{"compound": "TlHfS2F", "space_group": "P21/m", "system": "neutral S vacancy (2-fold site), 30-atom cell, from the pure elements", "method": "r2SCAN+SOC", "remark": "doubtful: it includes the strain energy of another functional's geometry", "formation energy [eV]": 4.1}
{"compound": "SrAsH", "space_group": "R3m, no. 160", "system": "neutral H vacancy (V_H), 48-atom supercell, elemental reference states", "method": "r2SCAN+D3(BJ)-ATM", "formation energy [eV]": 0.7}